Computed values

According to TASK, the (010) surface of Ba2CN2Br2 (C2/m) (6.9 Å film) (remark: doubtful: the result may have an error that comes from the set-up or the analysis) has a computed smallest valence-to-conduction band gap at the same k-point of 4.498 eV. According to LDA, orthorhombic mercury(II) sulfide(100) (Pmn2_1) (thickness t = 15.3 Å) has a computed smallest valence-to-conduction band gap at the same k-point of 0.791 eV. Experimentally, bulk HgS (α (cinnabar, hexagonal), P3121) has a band gap of 2.0 eV. At the HSE level, low-cristobalite beryllium difluoride(001) (thickness t = 8.3 Å) shows a computed smallest valence-to-conduction band gap at the same k-point of 9.045 eV. At the HSE level, trigonal Pb2CdSeTe2(11-20) (P3m1) (thickness t = 10.9 Å) shows a computed smallest valence-to-conduction band gap at the same k-point of 1.581 eV. According to PBE0@PBE, a 2D sheet of monoclinic Bi2Sb2STe5 (Cm) (number of layers: 1) has a computed smallest valence-to-conduction band gap at the same k-point of 1.995 eV. According to rVV10, a 2D sheet of monoclinic Pb2CdO2I2 (C2/m) (2 monolayers) has a computed smallest valence-to-conduction band gap at the same k-point of 2.241 eV. At the GGA-PBEsol level, hexagonal FrZnAs(11-20) (P-6m2) (thickness t = 4.2 Å) shows a computed smallest valence-to-conduction band gap at the same k-point of 1.187 eV. According to HSE, tetragonal Pb3Sn2SSe4(100) (I4/mmm) (thickness t = 8.5 Å) has a computed smallest valence-to-conduction band gap at the same k-point of 1.364 eV. According to HSE, orthorhombic BeCd2SeTe2(010) (Imm2) (thickness t = 4.3 Å) has a computed smallest valence-to-conduction band gap at the same k-point of 2.428 eV. At the LDA (VWN) level, cubic lithium iodide(110) (Fm-3m) (thickness t = 8.4 Å) shows a computed smallest valence-to-conduction band gap at the same k-point of 3.659 eV. Experimentally, bulk LiI (Fm-3m) has a band gap of 5.9 eV. According to HSE, monoclinic Zn5S2SeTe2 (Cm) has a computed smallest valence-to-conduction band gap at the same k-point of 1.948 eV. At the optPBE-vdW level, orthorhombic BaCa3Ge2 (Pmc2_1) shows a computed smallest valence-to-conduction band gap at the same k-point of 0.255 eV. At the HSE12 level, monoclinic Mo2SeTe3 (P2/m) shows a computed smallest valence-to-conduction band gap at the same k-point of 1.479 eV. According to HSE03+SOC, orthorhombic CsKZnSn (Ama2) has a computed smallest valence-to-conduction band gap at the same k-point of 1.010 eV and a mh* (harmonic average over directions) of 1.387 m_e. At the HSE level, trigonal SnHgS2 (P-3m1) shows a computed smallest valence-to-conduction band gap at the same k-point of 1.033 eV. At the HSE06+D3 level, tetragonal Sr2ZnO2I2 (I4/mmm) shows a computed smallest valence-to-conduction band gap at the same k-point of 4.011 eV. At the sX-LDA level, a sheet of InRhBr6 (C2) (1 layer) shows a computed smallest valence-to-conduction band gap at the same k-point of 3.267 eV. According to HSE06+D3(BJ), a 2D sheet of monoclinic Mo3Re2S10 (Cm) (number of layers: 1) has a computed smallest valence-to-conduction band gap at the same k-point of 0.809 eV. At the GGA-PBEsol level, monoclinic In2Al3P4Sb (Cm) shows a computed smallest valence-to-conduction band gap at the same k-point of 1.238 eV. At the LDA level, SrAc2S2H4 (I4/mmm) shows a computed smallest valence-to-conduction band gap at the same k-point of 1.836 eV. At the HSE level, the (11-20) surface of MgBiO3 (R-3) (8.4 Å film) shows a computed smallest valence-to-conduction band gap at the same k-point of 2.316 eV. At the TASK level, a 2D sheet of triclinic ReSTe (P-1) (2 monolayers) shows a computed smallest valence-to-conduction band gap at the same k-point of 1.170 eV. According to HSE, hexagonal Li2Ba2SbBi(11-20) (P-6m2) (thickness t = 9.8 Å) has a computed smallest valence-to-conduction band gap at the same k-point of 1.122 eV. At the N12-SX level, triclinic Sc3AuO6(100) (P-1) (thickness t = 6.4 Å) shows a computed smallest valence-to-conduction band gap at the same k-point of 4.131 eV. At the r²SCAN level, orthorhombic RbCa2Cl5(100) (Immm) (thickness t = 4.2 Å) shows a computed smallest valence-to-conduction band gap at the same k-point of 5.488 eV. According to HSE12s, tetragonal Al5P2Sb3 (I-4m2) has a computed smallest valence-to-conduction band gap at the same k-point of 1.252 eV and a mh* (harmonic average over directions) of 0.247 m_e. According to LDA, monoclinic Pb7S3Se4(110) (C2/m) (thickness t = 8.3 Å) has a computed smallest valence-to-conduction band gap at the same k-point of 0.991 eV. According to HSE, tetragonal cadmium(II) selenide(001) (P4_2/mnm) (thickness t = 8.6 Å) has a computed smallest valence-to-conduction band gap at the same k-point of 2.382 eV. In experiments on bulk CdSe (P63mc), the band gap is 1.7 eV (300 K). According to HSE06+D3, a 2D sheet of monoclinic In2Sb4Te9 (Cm) (number of layers: 1) has a computed smallest valence-to-conduction band gap at the same k-point of 1.003 eV and a mh* (harmonic average over directions) of 0.302 m_e. According to LDA, the (110) surface of Li2CaBr4 (C2/m) (16.2 Å film) has a computed smallest valence-to-conduction band gap at the same k-point of 4.179 eV. According to HISS+SOC, trigonal In4PAsSb2 (P3m1) has a computed smallest valence-to-conduction band gap at the same k-point of 0.163 eV. At the HSE level, tetragonal B2PAs(110) (I-42d) (thickness t = 8.2 Å) shows a computed smallest valence-to-conduction band gap at the same k-point of 1.563 eV.